Q: What does PW91 give for cubic Rb₂S (+1.5% uniaxial deformation along [001])?
A: The strain energy E_s is 0.832 meV per atom and the axial stress under uniaxial loading (tensile positive) is 0.430 GPa.